Computed values

With PBEsol, we obtain for Ca2Au2Ga3Al (Cm, #8) (+2.4% uniaxial deformation along [100]) a density of electronic states g(E) within roughly 0.2 eV on either side of the Fermi level of 0.300 states/eV per atom, a strain-induced change in total energy of 3.798 meV per atom and a tension-positive uniaxial stress of 2.700 GPa.

Calculations on MgMnCoPt (P-43m, #215) with HSE06 yield a theoretical band gap E_g of 0.00 eV.

With PET-OMat-S (machine-learned potential), we obtain for La2GaNiO6 (R-3, #148) a cell volume per atom of 12.0 Å3/atom.

With WC, we obtain for Ca3PdGa3Ge2 (P-62m) (+3% biaxial strain in the (0001) plane) a theoretical band gap E_g of 0.00 eV.